DFT results

Task: estimate the DFT-r2SCAN result for Nb1 Ta1 V4 (F-43m).
Answer: nearest-neighbour spacing d(V–V) 2.51 Å, first-neighbor distance r(Nb–V) 2.95 Å and first-neighbor distance r(Ta–V) 2.95 Å

Task: estimate the DFT-r2SCAN result for K3Li2NbF9 (P-3m1).
Answer: first-neighbor distance r(Li–F) 1.88 Å, first-neighbor distance r(Nb–F) 1.98 Å and first-neighbor distance r(K–F) 2.65 Å

Task: estimate the DFT-r2SCAN result for Ag1 La3 Rh1 (Pnma).
Answer: first-neighbor distance r(La–Rh) 2.56 Å and first-neighbor distance r(La–Ag) 3.27 Å

Q: What does r²SCAN+U give for CaMn3Ga4O12 (Im-3)?
A: The first-neighbor distance r(Mn–O) is 1.91 Å, the first-neighbor distance r(Ga–O) is 1.97 Å and the first-neighbor distance r(Ca–O) is 2.64 Å.

Task: estimate the DFT-r2SCAN result for F8 Ir1 Li2 Sr1 (P-1).
Answer: first-neighbor distance r(Li–F) 1.83 Å, first-neighbor distance r(Ir–F) 1.91 Å and first-neighbor distance r(Sr–F) 2.48 Å

Q: What does DFT-r2SCAN give for Ba1 Co2 Sn2 (C2/c)?
A: The first-neighbor distance r(Co–Sn) is 2.54 Å and the first-neighbor distance r(Ba–Co) is 3.48 Å.

Task: estimate the r²SCAN+rVV10 result for Ce3 S8 Sn1 Tl3 (R-3m).
Answer: first-neighbor distance r(Sn–S) 2.65 Å, first-neighbor distance r(Ce–S) 2.82 Å and first-neighbor distance r(Tl–S) 3.22 Å

Q: What does r²SCAN+U+rVV10 give for KCa2MnCl8 (P2/m)?
A: The first-neighbor distance r(Mn–Cl) is 2.31 Å, the first-neighbor distance r(Ca–Cl) is 2.71 Å and the first-neighbor distance r(K–Cl) is 2.93 Å.